First-principles data

When Ni3Y2Zn (#166) is calculated with PBEsol, the density of states within about 0.2 eV of the Fermi level is 0.696 states/eV per atom.

We ran PBE0 on ordered Sn0.25Ge0.25Si0.5O2 (#10) and found that its computed smallest direct gap is 5.327 eV.

When Mg3O4Sr (#221) is calculated with WC, the computed band gap is 2.1 eV.

We ran HISS on Y4Ir3Pd (P4/mmm) and found that its computed band gap is 0.0 eV.

We ran B3LYP on NiO3Sn (#148) (uniaxial [11-20] strain of -2.25%) and found that its lowest optical phonon at the zone centre (negative if imaginary) is 143.1 cm⁻¹.

When CaMgO2 (#59) (cell parameters taken from MgCdO2) is calculated with B3PW91, the computed smallest direct gap is 6.385 eV.

When PdSeTe (#11) is calculated with HSE06, the density of states within about 0.2 eV of the Fermi level is 0.362 states/eV per atom.

When ordered Ga0.5Al0.5P0.5Sb0.5 (#26) is calculated with r2SCAN, the energy of formation is -0.4 eV/atom.

We ran LDA on Al2RuTi (#187) and found that its volume is 15 Å³/atom.

When CdO2Pb (#62) (at a pressure of 8 GPa) is calculated with vdW-DF3-opt2, the computed smallest direct gap is 1.250 eV.

When Ca4Ru (Pm-3m) is calculated with PBEsol, the volume is 33 Å³/atom.

When Ga2MgSb4Si (#121) is calculated with PBEsol, the lowest optical phonon at the zone centre (negative if imaginary) is 46.15 cm⁻¹.